Computed values

r2SCAN, with a core hole gives beta-Ga₂O₃ in C2/m (element: O) a mean E_B(O 1s) with the core hole included of 528.65 eV and a range of O 1s core-level binding energies across sites of 0.33 eV.